Computed values

monoclinic Co2Os2Ga (Cm, No. 8) was studied in WC (remark: doubtful: it includes the strain energy of another functional's geometry), where its mixing enthalpy with respect to I4/m Os4Ga and I4/m Co4Ga equals -10.52 meV atom⁻¹.